Simulation summary

Within r2SCAN, perovskite TlMnF$_{3}$ (+0.75% uniaxial strain along [001]) (remark: doubtful) is found to have an effective mass of electrons of 0.48 m_0.
cubic BaTiO3 (Pm-3m) (at 3 GPa) was studied in PBE, where its effective mass of electrons equals 0.59 m_0. Experimentally, BaTiO3 (phase not stated) at ambient pressure has an electron mass of 10 m_e (smallest effective mass, slightly oxygen-deficient).
Na6Cl5I (Cmmm) (+1.5% biaxial strain in the (001) plane, other dimensions held) was studied in PBEsol, where its effective mass of electrons equals 0.37 m_0.
MgPbSSe (R3m) was studied in AM05, where its effective mass of electrons equals 0.28 m_0.
Y2ZrO5 (C2/c) was studied in SCAN, where its effective mass of electrons equals 2.33 m_0.
Within PBE, ordered Cd$_{0.25}$Zn$_{0.75}$Se (Cm, No. 8) (at 12 GPa) is found to have an effective mass of electrons of 0.11 m_0.
Within PBEsol, MgCdZnO3 (P3m1) (-2% biaxial strain in the (0001) plane) is found to have an effective mass of electrons of 0.20 m_0.
Within mBJ, B$_{2}$NP (P$\bar{6}$m2, No. 187) is found to have an effective mass of electrons of 0.09 m_0.
Al$_{6}$P$_{5}$As (P3m1, No. 156) (at 2 GPa) was studied in PBEsol+D3, where its effective mass of electrons equals 0.31 m_0.
Within LDA, H$_{4}$InNF$_{4}$ (I4/mcm, No. 140) is found to have an effective mass of electrons of 0.56 m_0.
ordered CsSn$_{0.5}$Ge$_{0.5}$Cl$_{3}$ (P4/mmm, No. 123) was studied in PBEsol (remark: doubtful: the gap is so narrow that the bands may be inverted), where its effective mass of electrons equals 0.12 m_0.
Within PBE, ordered K$_{0.5}$Li$_{0.5}$TaO$_{3}$ (R3, No. 146) (+3% uniaxial strain along [0001]) is found to have an effective mass of electrons of 0.74 m_0.
ordered WSe$_{0.25}$Te$_{1.75}$ (P3m1, No. 156) was studied in LDA (remark: doubtful), where its effective mass of electrons equals 0.46 m_0.
ordered SnS$_{1.25}$Se$_{0.75}$ (R3m, No. 160) (+1.6% biaxial strain in the (0001) plane, other dimensions held) was studied in PBE, where its effective mass of electrons equals 0.37 m_0.
ordered Sn$_{0.5}$Ge$_{0.25}$Si$_{0.25}$O$_{2}$ (C2, No. 5) was studied in PBEsol, where its effective mass of electrons equals 0.46 m_0.
Within PBEsol, ordered Sc$_{0.5}$Ga$_{0.5}$N (P3m1, No. 156) (at 5 GPa) is found to have an effective mass of electrons of 0.22 m_0.
Ga2AlAs3 (Imm2) (+3% biaxial strain in the (001) plane) was studied in PBEsol, where its effective mass of electrons equals 0.04 m_0.
Within LDA, ZnCl$_{2}$ (R$\bar{3}$m, No. 166) is found to have an effective mass of electrons of 0.34 m_0.
CdInAlO$_{4}$ (R3m, No. 160) was studied in PBEsol, where its effective mass of electrons equals 0.22 m_0.
maricite-type NaMnPO$_{4}$ (-0.5% biaxial strain in the (100) plane) was studied in r2SCAN (remark: not the ground state), where its effective mass of electrons equals 0.46 m_0.
SnGe$_{4}$Si$_{7}$ (Cm, No. 8) was studied in LDA (remark: doubtful: the gap is so narrow that the bands may be inverted), where its effective mass of electrons equals 0.39 m_0.
Within revTPSS, ScZnAlO4 (R3m) is found to have an effective mass of electrons of 0.38 m_0.
Within revTPSS, ordered Na$_{0.5}$Li$_{0.5}$Ta$_{0.5}$Nb$_{0.5}$O$_{3}$ (R3, No. 146) is found to have an effective mass of electrons of 1.36 m_0.
Pb2Hg3Se5 (I-4m2) was studied in PBEsol, where its effective mass of electrons equals 0.29 m_0.